TiTe [P63/mmc] by r2SCAN -> density ρ 6.29 g/cm3, decomposition energy ΔEd (compound minus competing phases) 44 meV/atom, crystal binding energy relative to isolated atoms 4.24 eV atom⁻¹, density of states at the Fermi level 0.48 per eV per atom
tetragonal MgBeSiO4 [I-4, tetragonal] by r2SCAN -> density ρ 2.85 g/cm3, decomposition energy ΔEd (compound minus competing phases) 103 meV/atom, crystal binding energy relative to isolated atoms 6.02 eV atom⁻¹